| Formula | Space group | System | Method | Remark | Result |
|---|---|---|---|---|---|
| Si(001)–SiO2 interface model 2 | - | Si atom (bonded to 1 O at 1.64 Å, 1 H at 1.65 Å and 2 Si at 2.33 to 2.35 Å; bonded to the added H; 2.8 Å into the Si from the interface) at an O vacancy with added H (charge +1; 1.3 Å into the Si from the interface) in a stack | PBEsol ΔSCF on HSE06 geometries | atoms' shifts narrowly missed their lab check; one small model of the interface; the frozen core made Si's shifts 12% too large in test molecules | Si 2p core-level shift relative to the same atom in the defect-free structure 0.82 eV; initial-state part of the defect-induced Si 2p BE shift (same atom, with vs. without the defect) 0.93 eV; final-state term of ΔEB(Si 2p) relative to the same atom in the defect-free model -0.11 eV |
| diamond cubic Si | Fd-3m | Mg on Si's site, charge -2, atom: Si with 3 Si at 2.32 Å and 1 Mg at 2.50 Å, 2.5 Å from the defect | HSE06 ΔSCF on r²SCAN geometries | such values missed their lab check; one k-point can split like atoms by about 0.3 eV; the frozen core may make Si's shifts 10 to 20% too large | Si 2p binding energy shift with respect to the pristine bulk -1.59 eV |